| Crystal | Symmetry | System | Method | Remark | ⁶⁹Ga A-tensor eigenvalue of least magnitude [MHz] | Middle principal value of A(⁶⁹Ga) by magnitude [MHz] | Largest-magnitude principal value of the ⁶⁹Ga hyperfine tensor [MHz] |
|---|---|---|---|---|---|---|---|
| IGZO (InGaZnO4) | P2/m | vacancy–Sn complex (V(Zn)–Sn(In)), Ga and Zn ordered in rows, charge 0, spin 1/2, on the In site with 6 O at a mean 2.19 Å, about C1 symmetry, nucleus: Ga with 4 O at 1.82 to 1.89 Å, 2.41 Å from the atom with the most spin | HSE06 | this charge is never the stable one; the isotropic part lacks core polarization | -51.9 | -54.3 | -55.7 |
| β-gallium oxide | C2/m | Cu dopant on a Ga site (Cu(Ga)), charge +1, spin 3/2, on the Ga site with 6 O at a mean 2.00 Å, about Cs symmetry, nucleus: Ga with 4 O at 1.81 to 1.93 Å, 3.48 Å from the atom with the most spin, mean of 2 alike | HSE06 | the isotropic part lacks core polarization | -19.0 | -19.6 | -19.9 |
| wurtzite GaN | P63mc | Li on Ga's site, charge +1, spin 3/2, about Cs symmetry, nucleus: Ga with 4 N at 1.92 to 1.95 Å, 1.95 Å from the atom with the most spin, mean of 4 alike | HSE06 | a lower, rearranged state exists; the ground state is unsure; the isotropic part lacks core polarization | -34.4 | -36.3 | -36.8 |